B2NP [R3m], +1% biaxial strain in the (0001) plane by DFT-LDA -> cell volume per atom 9 Å³ per atom
WMo [Cmmm], +1% biaxial strain in the (100) plane by DFT (PBEsol) (remark: without LO-TO splitting) -> highest optical phonon frequency at Γ 240 cm^-1
rhombohedral GaInO3 [R-3, #148] by PBE+D3(BJ) -> electron band mass 0.18 m0
tetragonal CGe3 [P-4m2, #115] by PET-OMAD-S (machine-learned potential) -> E_f 0.4 eV atom⁻¹